Calculated properties

When tetragonal Co3Ga4Mn (space group P4/mmm) is calculated with DFT (r2SCAN), the density is 8.69 g/cm³, the energy above competing phases is 41 meV/atom, the cohesive energy is 3.76 eV/atom and the states at Fermi level is 0.37 per eV per atom.

When orthorhombic AlMnY (space group Imma) is calculated with DFT (r2SCAN), the bulk modulus is 70 GPa.